DFT results

L12 Ni₃Si(110) grown on spinel Mg₂GeO₄(110)
functional: r2SCAN+rVV10
shortest nearest-neighbor distance across the interface: 1.90 Å
dipole-induced potential shift at the interface: -0.642 eV

cubic HfN(100) grown on cubic antiperovskite Ca₃PN(110)
functional: r2SCAN+rVV10
shortest nearest-neighbor distance across the interface: 2.46 Å
dipole-induced potential shift at the interface: 0.756 eV